Simulation summary

Task: estimate the DD-RSH-CAM result for C$_{8}$H$_{2}$Cl$_{4}$O$_{4}$ in C2/m, No. 12 (at 4.5 GPa).
Answer: computed smallest direct gap 5.612 eV